Compound & Space group & Functional & Remark & ΔH_mix relative to AgZn2AlS4 (I-42m) and AgCd2AlS4 (I-42m) [meV atom⁻¹] \\
\hline
AgZnCdAlS4 & I-4 & WC & doubtful: it includes the strain energy of another functional's geometry & -2.112 \\